Computed values

BaIrGa6 (P4/mmm) | SevenNet-0 (machine-learned potential) (remark: without LO-TO splitting) | highest zone-center phonon frequency 192 cm⁻¹
C32H30O8S2 (P-1), at 1 GPa | rVV10 (remark: without LO-TO splitting) | highest zone-center phonon frequency 3144 cm⁻¹
Y2Zn2Tl (P4/mbm) | GGA-PBEsol (remark: without LO-TO splitting) | highest zone-center phonon frequency 217 cm⁻¹
Mg6SnSiNF (F-43m) | HSE06 hybrid DFT (remark: without LO-TO splitting) | highest zone-center phonon frequency 547 cm⁻¹
NaInAs (C2/m) | MACE-MPA-0 (machine-learned potential) (remark: without LO-TO splitting) | highest zone-center phonon frequency 183 cm⁻¹
BeHg6Te7 (R3) | PET-OMAD-S (machine-learned potential) (remark: without LO-TO splitting) | highest zone-center phonon frequency 408 cm⁻¹
Ti3Mo3C4 (P3m1) | PET-OMat-S (machine-learned potential) (remark: without LO-TO splitting) | highest zone-center phonon frequency 656 cm⁻¹
Mn3Ir (I4/mmm) | PET-OMat-S (machine-learned potential) (remark: without LO-TO splitting) | highest zone-center phonon frequency 236 cm⁻¹
W6Os7 (R-3m) | PET-OMat-S (machine-learned potential) (remark: without LO-TO splitting) | highest zone-center phonon frequency 270 cm⁻¹
HfZrCoSi2 (I-4m2) | r2SCAN meta-GGA (remark: without LO-TO splitting) | highest zone-center phonon frequency 508 cm⁻¹
W3TaS6Se2 (P3m1) | GFN1-xTB (tight binding) (remark: without LO-TO splitting) | highest zone-center phonon frequency 440 cm⁻¹
Ni2Cu3Au3 (P2/m) | EAM (force field) (remark: without LO-TO splitting) | highest zone-center phonon frequency 225 cm⁻¹
V2MoS8 (Cmm2) | PET-OMAD-S (machine-learned potential) (remark: without LO-TO splitting) | highest zone-center phonon frequency 607 cm⁻¹
MgIn2SiO6 (R-3) | GGA-PBEsol (remark: without LO-TO splitting) | highest zone-center phonon frequency 720 cm⁻¹
RuCoPtAl (F-43m) | PET-OMat-S (machine-learned potential) (remark: without LO-TO splitting) | highest zone-center phonon frequency 261 cm⁻¹
FeC4N6 (P42/mnm) | PET-OMat-S+D3(BJ) (machine-learned potential) (remark: without LO-TO splitting) | highest zone-center phonon frequency 2370 cm⁻¹